## O-vacancy defect in a-In-Ga-Zn-O of metal composition In:Ga:Zn = 1:3:2 (atomic), 168-atom sample no. 5
HSE06 (relaxed in HSE06) results
remark: a learned potential made the glass; not checked against measurements
percolation barrier for migration, referenced to the deepest site, charge +2: 1.62 eV

## Rh (No. 225), vacancy-mediated migration of Mo, on Rh's site, paired with a vacancy of Rh
r²SCAN results
QTAIM (Bader) net atomic charge of Mo at the saddle point: 1.08 e
transition-state molybdenum magnetic moment: 0.0 Bohr magnetons
saddle-point relaxation volume: -1.2 Å³
shortest Mo–Rh separation in the transition-state geometry: 2.43 Å